DFT results

- w-aluminium nitride, hydrogen in an interstitial position complexed with a nitrogen interstitial (H(i)–N(i)), +1 charge state, S = 1/2, symmetry close to C1: PBEsol on HSE06 geometries total aluminum spin population 0.07 electrons, total hydrogen spin population 0.01 electrons, total nitrogen spin population 0.92 electrons
- beta-Si3N4 [P63/m], C on Si's site, charge -1, spin 1/2, about C1 symmetry, nucleus: Si with 4 N at 1.72 to 1.79 Å, 3.0 Å from the atom with the most spin: DD-PBE0 on HSE06 geometries (remark: this charge is never the stable one; the isotropic part lacks core polarization) ²⁹Si Fermi contact term -65.3 MHz, axial spin-dipolar term b of the ²⁹Si A-tensor (A∥ = a_iso + 2b) -3.94 MHz
- BaNi12B6 [R-3m], r2SCAN structure: r2SCAN+SOC + Boltzmann transport with a constant relaxation time (remark: the same calculation in r2SCAN missed its lab check on Hall coefficients for a constant mean free path; a component's sign depends on the scattering that is assumed) low-field Hall coefficient R0 for H ∥ a at T = 295 K -1.38 ×10⁻¹⁰ m³/C, low-field ordinary RH (295 K, H ∥ c) 0.029 ×10⁻¹⁰ m³/C, ordinary RH at 295 K (low-field limit, directional average, negative if electron-like) -0.910 ×10⁻¹⁰ m³/C
- bare amorphous InGaZnO4, surface Ga atom (bonded to 4 O, and to N of the adsorbate; 1.7 Å below the adsorbate-free surface's top heavy atom) beside intact adsorbed ZrCp(NMe2)3, coverage 0.86 per nm²: PBEsol ΔSCF on r2SCAN+rVV10 geometries (remark: its lab check passed, but had no case like this; one small patch, and a learned potential made the glass; at best metastable, as a reacted form is lower) binding energy offset of the gallium 2p3/2 photoemission peak from the substrate's own peak -0.21 eV